Calculated properties

[DFT-r2SCAN] (101̄0) Sc₃Ru₂IrAl₃ surface (P6̄2m, hexagonal), 11.7 Å thin film: electronic DOS in a window of about ±0.2 eV centered on the Fermi energy = 0.413 states/eV per atom
[GAM] H₂V₂O₅ (C2/m, monoclinic): electronic DOS in a window of about ±0.2 eV centered on the Fermi energy = 0.333 states/eV per atom, spin polarization P close to the Fermi level = 100 %, maximum spin magnetic moment on a single atom = 1.123 μB
[DFT-PBEsol] Zr₅Fe₄Co (P4/mmm, tetragonal): electronic DOS in a window of about ±0.2 eV centered on the Fermi energy = 0.676 states/eV per atom, spin polarization P close to the Fermi level = 33.04 %, maximum spin magnetic moment on a single atom = 0.530 μB
[DFT-HSE06] (100) Ag₂In₂Sn surface (P4/mbm, tetragonal), 8.2 Å thin film (remark: doubtful): electronic DOS in a window of about ±0.2 eV centered on the Fermi energy = 0.362 states/eV per atom
[DFT-PBEsol] (110) ordered Hf₀.₂Ti₀.₈N surface (I4/mmm, tetragonal), 8.6 Å thin film: electronic DOS in a window of about ±0.2 eV centered on the Fermi energy = 0.475 states/eV per atom
[DFT-r2SCAN] (101̄0) Sc₂RhGa₃ surface (P6₃/mmc, hexagonal), 9.1 Å thin film: electronic DOS in a window of about ±0.2 eV centered on the Fermi energy = 0.514 states/eV per atom
[DFT (LDA)] (100) ordered Sb₂Se₁.₅Te₁.₅ surface (Immm, orthorhombic), 8.5 Å thin film (remark: doubtful): electronic DOS in a window of about ±0.2 eV centered on the Fermi energy = 0.379 states/eV per atom
[DFT-HSE06] zirconium monosulfide, (100) surface slab, about 9 Å thick, with selenium in place of the outermost sulfur: electronic DOS in a window of about ±0.2 eV centered on the Fermi energy = 0.528 states/eV per atom
[DFT-HSE06] MgLa₃Al, (001) surface slab, ~11 Å slab cut parallel to the {110} planes of the tetragonal parent structure: electronic DOS in a window of about ±0.2 eV centered on the Fermi energy = 0.718 states/eV per atom
[DFT-r2SCAN] Rb₂NbCl₆ (Fm3̄m, cubic): electronic DOS in a window of about ±0.2 eV centered on the Fermi energy = 1.185 states/eV per atom
[r2SCAN+SOC] ordered SrMg₀.₅Zn₀.₅ (R3m, rhombohedral): electronic DOS in a window of about ±0.2 eV centered on the Fermi energy = 0.962 states/eV per atom, average Fermi velocity = 4.410 10⁵ m/s
[r2SCAN+SOC] WTiC2 (P31m), (10-10) surface, 5.9 Å film: electronic DOS in a window of about ±0.2 eV centered on the Fermi energy = 0.591 states/eV per atom
[DFT (LDA)] (112̄0) Au₂SbTe surface (R3̄m, rhombohedral), 8.1 Å thin film (remark: doubtful): electronic DOS in a window of about ±0.2 eV centered on the Fermi energy = 0.517 states/eV per atom
[r2SCAN+rVV10] (101̄0) La₂CrAl₃ surface (P6₃/mmc, hexagonal), 14.8 Å thin film: electronic DOS in a window of about ±0.2 eV centered on the Fermi energy = 0.564 states/eV per atom, spin polarization P close to the Fermi level = 13.30 %, maximum spin magnetic moment on a single atom = 3.733 μB
[HISS] CaAgCuSi₂, (100) surface slab, about 8 Å thick, with zinc in place of the outermost silver: electronic DOS in a window of about ±0.2 eV centered on the Fermi energy = 0.284 states/eV per atom
[rMS-RPBEl] NiTi (P21/m), (001) surface, 4.6 Å film: electronic DOS in a window of about ±0.2 eV centered on the Fermi energy = 0.744 states/eV per atom